Simulation summary

According to rVV10, TiW₂NbSe₈ in P-6m2, #187 has a bulk modulus K of 48 GPa.
At the r2SCAN0 level, N substituting for O (2-fold site) in NaInGe2O6 in C2/c (1 in 24) shows a calculated largest eigenvalue gap in the neighborhood of the Fermi level of 4.404 eV, a calculated energy separation between the highest filled and lowest empty states of 4.404 eV, a net magnetic moment of the simulation cell (spin only) of 1 μ_B and a largest on-site spin moment of 0.700 μ_B.
According to r2SCAN+SOC, the (100) surface of Cd2SnSiP4 in I-4 (8.6 Å film) (remark: doubtful: it includes the strain energy of another functional's geometry) has a surface energy per unit area of 0.92 J m-2.
According to SCAN+rVV10, Mg₂HgS₃ in Fdd2, #43 (remark: doubtful: it includes the strain energy of another functional's geometry) has a ΔEf of -1.19 eV per atom.
According to MACE-MPA-0 (machine-learned potential), Pb₃Sn₃TeSe₅ in Cm, #8 has a mean atomic volume of 29.8 Å3/atom.
At the rev-vdW-DF2 level, the (010) surface of TaRh2 in Cmmm (11.9 Å film) (remark: doubtful: it includes the strain energy of another functional's geometry) shows a surface energy per unit area of 2.93 J m-2.
At the GGA-PBEsol level, BaAu₃Si in R3m, #160 shows a near-Fermi-level density of states (DOS, window half-width ≈ 0.2 eV) of 0.308 states/eV per atom.
At the r²SCAN level, P substituting for O in AmO2 in Fm-3m (1 in 16) shows an energy of substitution of 7.21 eV.
According to HSE, an In substitutional on Au in Mg₃Au in P6₃cm, #185 (1 out of 6) has a near-Fermi-level density of states (DOS, window half-width ≈ 0.4 eV) of 0.244 states/eV per atom.
At the Hartree-Fock level, a Mn substitutional on Sc in Sc₂CdSe₄ in I4₁/amd, #141 (1 out of 8) (remark: doubtful: the cell isn't fully relaxed) shows a net magnetic moment of the simulation cell (spin only) of 4 μ_B and a largest on-site spin moment of 4.863 μ_B.
At the r²SCAN level, a neutral N vacancy (next to 4 Ga) in In₂Ga₄N₅As in P3, #143 (36-site supercell) shows an average outward displacement of the defect's nearest neighbors of 0.005 angstrom and a maximum change in position of a host atom of 0.224 angstrom.
According to HISS, a RbAu₂PSe₄(010) slab in I222, #23 (t_film = 16.0 Å) has a calculated min. direct gap of 2.848 eV.